* a-InGaZnO (In:Ga:Zn = 10:1:1), In atom (bonded to 5 O and 1 H; to 6 O without the defect; 2.17 Å from the defect) at an O vacancy holding two H (charge 0; as two H on metals; the missing O was bonded to 3 In and 1 Ga; nearest metals Ga at 1.8 Å, In at 2.3 Å, In at 2.4 Å, In at 2.5 Å and In at 3.6 Å): HSE06 on r²SCAN geometries (remark: such values missed their lab check, which had only other elements; a learned potential made the glass; includes a lasting rearrangement of the glass) ¹¹⁵In NMR quadrupolar coupling parameter C_Q -194 MHz
* amorphous gallium zinc oxide with an atomic Ga:Zn ratio of 1:1, O atom (bonded to 2 Ga and 1 Zn; 3.21 Å from the defect) at an O vacancy (charge +2; the missing O was bonded to 2 Ga and 1 Zn; nearest metals Ga at 2.7 Å, Ga at 3.2 Å, Ga at 3.3 Å, Zn at 3.4 Å and Ga at 3.5 Å): LAK on r²SCAN geometries (remark: such values missed their lab check; a learned potential made the glass; includes a lasting rearrangement of the glass; the sign means little, as η is near 1) ¹⁷O quadrupole coupling C_Q (eQV_zz/h) -4.64 MHz
* the gas-phase dissociative ionization e⁻ + PtMe2(PMe3) → PtMe(PMe3) + CH3⁺ + 2 e⁻: ωB97M-V//ωB97X-D3(BJ) (remark: not checked against measurements) thermochemical onset at 0 K 12.05 eV
* the aqueous cleavage of the Hf-O bond of Hf(OH)3-OZr(OH)3 (a cluster model of doped or mixed HfO2) by H2O2 (keeping its O-O bond), 3 further explicit waters, etchant at 1 mol/L, a path on which the metal first binds the new group: r²SCAN-D4/SMD//B3LYP-D4 (remark: this method missed its lab check; the change with temperature is unreliable; the metal has fewer neighbors than in many solids, so may react far more easily than its film; the metal may hold too few waters; ωB97M-V's barriers on metals are below measured ones; forms with a further bridge, which can be much lower, were left out) log10 of the Eyring rate constant per bond (s⁻¹) at 80 °C and 1 M etchant 5.4
* N2O adsorbed on the Ir(111) surface precovered with 7.8 × 10^14 Cl atoms/cm², A = 1.03 nm²: rev-vdW-DF2 (remark: this method missed its lab check on clean surfaces; the search may have missed a lower arrangement of the layer) energy of adsorption (negative = exothermic) -0.17 eV
* Ca at the Σ7 [-111] symmetric tilt boundary with a (321) boundary plane in bcc Mo, solute coverage of one atom per 0.93 nm²: r2SCAN (remark: only its sign was checked against measurements) effect of solute on work of separation, per solute atom, Rice-Wang (positive = cohesion-enhancing, negative = embrittling), ground-state solute site on either fracture surface -2.69 eV, Δ(2γ_int), solute at its most stable site on either fracture surface -0.46 J m⁻²
* β-Si3N4, Se dopant on a N site, charge -2, spin 1/2, on the N site with 3 Si at a mean 1.74 Å, about C1 symmetry, nucleus: Si with 3 N at 1.78 to 1.81 Å and 1 Se at 2.33 Å, with the most spin: r²SCAN on HSE06 geometries (remark: this charge is never the stable one; the isotropic part lacks core polarization) ²⁹Si isotropic hyperfine coupling constant -461 MHz, axial spin-dipolar term b of the ²⁹Si A-tensor (A∥ = a_iso + 2b) -34.2 MHz
* heterobilayer of antiparallel GaSe-type AlSe stacked on PtSe2 in the AbC AccA configuration, stacking written from the bottom layer up, anion sites capitalized, lattice mismatch fully accommodated by strain: HSE06 on r²SCAN+rVV10 geometries (remark: not checked against measurements) calculated bandgap energy 1.84 eV
* fully dehydroxylated, siloxane-bridged α-quartz SiO2(0001) following uptake of 7.0 HBr/nm² on the clean surface, removal of one surface atom as SiBr4(g), cell area 1.44 nm²: HSE06//r²SCAN+rVV10 (remark: not checked against measurements; a rebuilt layer, which a real surface needn't reach; an upper bound) energy cost of removal at the easiest site found, with any ligands abstracted from the surface 5.45 eV
* Al7BN8 [Cm], Mo interstitial defect, atomically ordered alloy: HSE06 (remark: a lower state may be missing; less sure for a partly filled d or f shell; an unsure finite-size correction; a charge may not be stable; the host's gap may be too narrow; this method missed its lab check) charge-state transition level (+5/+4) referenced to the VBM 0.90 eV, charge-state transition level (+5/+4) under the CBM 4.15 eV
* Ni3Si [Pm-3m], Ga dopant on a Ni site: RPBE on r²SCAN geometries (remark: not checked against measurements) defect formation energy of dissolved Ga, chemical potentials fixed by bulk Ga and bulk Ni 0.23 eV
* one substitutional tin atom on the titanium sublattice 4.6 Å beneath the Si/Ti-terminated (131) facet of TiSi2 in the C54 structure, crystal axes a, b, c in order of increasing length: r²SCAN+rVV10 on rescaled rev-vdW-DF2 geometries (remark: the same calculation in rev-vdW-DF2 missed its lab check on pure metals) substitution energy E_sub (Sn from solid α-Sn, Ti to solid Ti) 4.39 eV
* a-InGaZnO (In:Ga:Zn = 5:1:6), O atom (bonded to 4 In; 2.49 Å from the defect) at interstitial H (charge +1; as a hydroxyl; nearest metals In at 2.6 Å, In at 2.6 Å, Zn at 2.7 Å, Zn at 2.7 Å and In at 3.0 Å): r2SCAN (remark: not checked against measurements; a learned potential made the glass; without the cell's charged background, about 0.2 eV higher per unit of positive charge; with the core hole its sign may differ) initial-state ΔBE(O 1s) vs. the O mean in the defect-free film 0.12 eV, defect-induced initial-state shift in the O 1s binding energy of the same atom 0.07 eV
* substitutional P on Sc sites at the Al3Sc(111)/TiN(111) interface (N-terminated TiN), A = 0.87 nm² per solute, coincidence lattice of 1:4 surface meshes, azimuthal rotation 0°, TiN strained by -3.4% and -3.4%: PBEsol (remark: the same calculation in r2SCAN missed its lab check; an idealized interface, with no sites tried inside the TiN; the conductor would break within itself first) Rice-Wang ΔW_sep per solute, solute retained on the cleaved Al3Sc surface (< 0 embrittling) -0.27 eV
* one adsorbed aluminum atom at a step with a triangular microfacet (B type) on the (111) surface of rhodium: transition-state theory on PBEsol (remark: the same calculation in r2SCAN+rVV10 missed its lab check on barriers) rate constant k(25 °C) per path for descent of the step by hopping 390 s⁻¹, rate constant k(100 °C) per path for descent of the step by hopping 40000 s⁻¹, rate constant k(250 °C) per path for descent of the step by hopping 8e+06 s⁻¹, rate constant k(400 °C) per path for descent of the step by hopping 1.5e+08 s⁻¹
* Ti at the Cu/rock-salt TaN coincidence interface (Cu(111) ∥ TaN(111), Ta-terminated), solute at the most compressed of the Cu sites, 0.72 nm² of interface per solute, matching 13:9 surface unit cells, rotated 13.9°, TaN at -2.3% and -2.3% strain: r2SCAN (remark: not checked against measurements; an idealized interface, with no sites tried inside the TaN; the partner has distorted) ΔE_seg (bulk Cu substitutional reference, negative = exothermic segregation) 0.03 eV
* ZrSiO4 [I41/amd], F dopant on an O site next to an Y dopant on a Zr site, charge +1, spin 1/2, about C1 symmetry, nucleus: O with 1 Si at 1.67 Å, 1 Zr at 2.20 Å and 1 Y at 2.62 Å, with the most spin: HSE06 spin-up minus spin-down p occupation in the atom's PAW sphere 0.475 electrons
* a-InGaZnO (In:Ga:Zn = 3:2:1), O atom (bonded to 3 In and 1 Ga at 1.91 to 2.29 Å), pristine structure from quench run 7: r2SCAN (remark: such values missed their lab check; a learned potential made the glass) ¹⁷O quadrupole coupling C_Q (eQV_zz/h) 3.10 MHz, EFG tensor asymmetry 0.52
* H-covered AlN(0001), reaction N2H4(g) + H* → N2H3* + H2(g) (exchange with a surface group; the molecule's H atom bonds to the surface group's H atom, and the rest of the molecule stays on the surface) at a surface Al atom, θ(H) = 3/4 of atop sites, 1.00 nm² surface cell: r²SCAN+rVV10 hydrogen-hydrogen distance at the transition state for the bond the reaction forms 0.82 Å, saddle-point distance R(N···H) of the bond broken in the reaction 1.80 Å, saddle-point distance R(Al···H) of the bond broken in the reaction 1.86 Å, lower limit of the transition-state imaginary vibrational frequency 228 cm⁻¹
* freestanding HfO2 membrane with (101) faces and 3 cation layers, derived from the tetragonal P42/nmc polymorph, reference cell for hkl: 3.6 × 3.6 × 5.2 Å, adsorbate loading per face: 4 H2O per 45 Å²: PBEsol on r²SCAN+rVV10 geometries (remark: the same calculation in r2SCAN+rVV10 missed its lab check; the bare film is only metastable; it may have no barrier to the lower form; only metastable) adsorption energy per H2O relative to the bare film (negative if favorable) -1.103 eV
* bare monoclinic ZrO2(-111), ligand transfer O* + Htfac → O-H* + tfac* (tfac = trifluoroacetylacetonate), which hands tfac to a top Zr atom (originally bonded to 6 O), 1.33 nm² cell: r²SCAN+rVV10 (remark: not checked against measurements; no saddle was found; the barrier from the intact adsorbed state is unknown) reaction barrier with respect to the path's starting point 0.00 eV
* amorphous Ga2O3 network, one N2 molecule: PBE0-D3(BJ) on r²SCAN+rVV10 geometries (remark: not checked against measurements; a learned potential made the glass) solution energy E_sol at the lowest-energy site (gas-phase reference, negative = bound, median over 5 simulation cells) 0.93 eV
* GaN(0001) with F:Ga(top) = 3:4, ligand transfer F* + Si(CH3)4 → CH3* + SiF(CH3)3, which hands CH3 to a top Ga atom (originally bonded to 3 N and 3 F), cell area 1.40 nm²: ωB97M-V//r²SCAN+rVV10 (remark: not checked against measurements; other bonds change too; the polar slab has an unscreened field) overall reaction energy, separated reactants to separated products -0.77 eV, energy change on desorption of the gaseous product 0.92 eV
* Si_2Ge≡Ge• dangling bond with added Cl, near the SiO2/relaxed Si0.5Ge0.5(001) interface, located in Si0.5Ge0.5, interface 2 at a distance of 0.5 Å: HSE06 (remark: one site in one model; the site was built around H, so may be tight; a lower structure may be missing; not checked against measurements) detachment energy of chlorine as a free atom, with the charge state staying at 0 3.25 eV, energy released on binding a free Cl atom when EF lies at the top of the Si0.5Ge0.5 valence band 3.25 eV, Eb vs. free Cl atom (EF = Ev + Eg/2 in Si0.5Ge0.5, > 0 if bound) 2.93 eV, binding energy with respect to free atomic chlorine for a Fermi level at the Si0.5Ge0.5 conduction-band edge (positive means favourable) 2.46 eV
* Zn2SnO4 (P4122) with Al on 6.25% of the Zn sites (1.5×10²¹ cm⁻³), periodic array of neutral dopants, site beside 6 O, at the undoped r2SCAN lattice, site symmetry 2, no spin-orbit coupling: HSE06 on r²SCAN geometries (remark: not checked against measurements) v_doped/v_undoped (band velocity at the Fermi surface, supercell folding corrected) 1.01, spectral weight retained by the unfolded band at EF 99 %, projection of the band onto Al atoms at the Fermi surface 0.6 %, Fermi-surface band character from the original atom on the dopant site, before substitution 1.1 %
* amorphous indium zinc oxide with an atomic In:Zn ratio of 1:1, O atom (bonded to 4 Zn at 1.93 to 2.11 Å), pristine structure from quench run 5: HSE06 on r²SCAN geometries (remark: such values missed their lab check; a learned potential made the glass) ¹⁷O quadrupole coupling C_Q (eQV_zz/h) -3.95 MHz
* Si4O5N2/Si(001) interface, Si atom (bonded to 1 H at 1.50 Å and 3 Si at 2.32 to 2.36 Å; 4.6 Å from the defect's centre; 0.9 Å into the Si from the interface) at interstitial H (charge +1; 1.3 Å into the Si from the interface) in a stack: HSE06 ΔSCF (remark: atoms' shifts narrowly missed their lab check; one small model of the interface; the frozen core made Si's shifts 12% too large in test molecules) Si 2p core-level shift relative to the mean binding energy inside defect-free Si 0.24 eV
* amorphous gallium zinc oxide with an atomic Ga:Zn ratio of 2:1, O atom (bonded to 2 Ga and 1 Zn; 3.86 Å from the defect) at an O vacancy holding two H (charge 0; as two H on metals; the missing O was bonded to 3 Ga; nearest metals Ga at 1.8 Å, Ga at 2.1 Å, Ga at 2.2 Å, Zn at 3.4 Å and Ga at 3.5 Å): HSE06 on r²SCAN geometries (remark: such values missed their lab check; a learned potential made the glass) ¹⁷O quadrupole coupling C_Q (eQV_zz/h) 5.37 MHz
* HfZrO4 [Pc], Sb on Hf's site, net spin 1 μB at charge -4 and 0 μB at charge -5: r2SCAN (remark: one charge is never the lowest (negative U); the same atoms are lower as another defect; an unsure charge correction; such values missed their lab check) Franck–Condon shift dFC in charge state -4, from the geometry of charge state -5 1.19 eV, Huang–Rhys factor in charge state -4, starting from the geometry of charge state -5 47, ħω_eff, charge state q = -4, along the -4/-5 configuration coordinate 21 meV, Franck–Condon shift dFC in charge state -5, from the geometry of charge state -4 0.96 eV, Huang–Rhys factor in charge state -5, starting from the geometry of charge state -4 34, ħω_eff, charge state q = -5, along the -4/-5 configuration coordinate 22 meV
* CH3CHOH on Ru(0001) in the presence of preadsorbed Cp (1.9 × 10¹⁴ cm⁻²), A = 1.59 nm²: rev-vdW-DF2 (remark: this method missed its lab check on clean surfaces; the clean surface's cell may differ in width) change in adsorbate binding energy from the clean surface (positive = weakened, negative = strengthened) 0.22 eV
* OH-terminated anatase TiO2(001) (4.7 terminal OH nm⁻²), C atom (in C4H10AlO; bonded to 3 H and C; one of 2 alike) of the adsorbed product of the step O-H* + AlMe2(OiPr) → O-AlMe(OiPr)* + CH4, adsorbed at a surface density of 0.78 × 10¹⁴ per cm²: HSE06 ΔSCF on r²SCAN+rVV10 geometries (remark: its lab check passed, but had no case like this; the real surface's full reconstruction is left out; the product may have lower forms) BE(C 1s) relative to E_vac of the surface prior to adsorption (single-line experimental calibration) 289.97 eV
* a-InGaZnO (In:Ga:Zn = 1:4:1), In atom (bonded to 5 O; 3.14 Å from the defect) at interstitial H (charge +1; as a hydroxyl; nearest metals Ga at 2.4 Å, In at 2.8 Å, Ga at 2.8 Å, Ga at 3.0 Å and In at 3.1 Å): r2SCAN (remark: such values missed their lab check, which had only other elements; a learned potential made the glass) ¹¹⁵In NMR quadrupolar coupling parameter C_Q -147 MHz, EFG tensor asymmetry 0.60